With PET-OMat-S (machine-learned potential), we obtain for CaPdCu₂ (R3m) a formation energy per atom of -0.28 eV atom⁻¹. With optB88-vdW, we obtain for Ag2CS3 (P21/m) a formation energy per atom of 0.02 eV atom⁻¹. Calculations on CoNi₂Al (R3̄m) with r2SCAN+rVV10 (remark: doubtful: it includes the strain energy of another functional's geometry) yield a formation energy per atom of -0.10 eV atom⁻¹. Calculations on ZrTa₂MoB₄ (Pmm2) with TPSS yield a formation energy per atom of -0.76 eV atom⁻¹. With r2SCAN+D3(BJ)-ATM, we obtain for Zr₂TaNb₅O₁₂ (P1) (remark: doubtful: it includes the strain energy of another functional's geometry) a formation energy per atom of -2.88 eV atom⁻¹. With HSE06, we obtain for Li₂TaBiO₆ (R3) a formation energy per atom of -1.96 eV atom⁻¹. With r2SCAN+rVV10+SOC, we obtain for Pt₃TeS₃Se₂ (P3m1) a formation energy per atom of -0.43 eV atom⁻¹. Calculations on CdPb₃S₃Se (R3m) with PBEsol yield a formation energy per atom of -0.38 eV atom⁻¹. With LDA, we obtain for RhAsSe (P2₁3) a formation energy per atom of -0.63 eV atom⁻¹. With SevenNet-0+D3(BJ) (machine-learned potential), we obtain for LaYO3 (P63/mmc) a formation energy per atom of -3.58 eV atom⁻¹. Calculations on CaCuAl (I4/mmm) with PET-OMat-S (machine-learned potential) yield a formation energy per atom of -0.23 eV atom⁻¹. With PBEsol, we obtain for CaAl₃Ge (Cm) a formation energy per atom of -0.24 eV atom⁻¹.